Computed values

* protolytic equilibrium [MoOCl(OH)2(H2O)2] ⇌ [MoOCl(OH)3(H2O)]⁻ + H⁺ in aqueous medium: LC-ωPBE-D3(BJ)/SMD//B3LYP-D4 with no outer waters and a literature proton hydration energy (remark: the same calculation in ωB97M-V/SMD missed its lab check; the method's mean absolute error on like measurements is 4.1 log units) pK_a at 25 °C 4.5
* gas-phase dissociative ionization e⁻ + Sn(NEtMe)3 → Sn(NEtMe)2⁺ + NEtMe + 2 e⁻: ωB97M-V//ωB97X-D3(BJ) (remark: not checked against measurements) 0 K thermochemical threshold energy 7.74 eV